{"compound": "N₂H₄* → NH₂NH* + H* on EtCp-precovered Ir(111) (1.2 EtCp/nm²)", "system": "A = 1.61 nm²", "method": "r²SCAN+rVV10//rev-vdW-DF2", "remark": "the same calculation in rev-vdW-DF2 missed its lab check on clean surfaces' barriers", "ETS − EIS, with the adsorbed reactant as initial state [eV]": 0.72, "reverse barrier height, Eb,rev, from products at infinite separation on the surface [eV]": 0.95}
{"compound": "the reaction chd* → cyclo[CH2CHCHCHCHCH]* + H* on Ru(0001) precovered with 3.1 Me-amd per nm²", "system": "1.59 nm² cell, Me-amd: N,N'-dimethylacetamidinate, chd: 1,3-cyclohexadiene", "method": "RPBE//rev-vdW-DF2", "remark": "the reactant is unbound in this method, so this means little", "ETS − EIS, with the adsorbed reactant as initial state [eV]": 3.31}